First-principles data

| formula | space group | method | unscreened plasma energy of free electrons [eV] | least unscreened plasma energy over polarisations [eV] | lowest plasmon [eV] | plasmonic quality −ε1/ε2 at 633 nm | sunlight absorbed by an opaque piece [%] | daylight through a 10 nm film [%] |
|---|---|---|---|---|---|---|---|---|
| monoclinic La₂IrZnIn | P2₁/m, #11 | r²SCAN | 2.83 | 2.36 | 12.26 | 0.01 | 42 | 25 |